Simulation summary

compound; symmetry; functional; shear modulus μ [GPa]; tensile modulus [GPa]
tetragonal Ba2La8Al2As2O3; I4/mmm, no. 139; r²SCAN+rVV10; 32; 83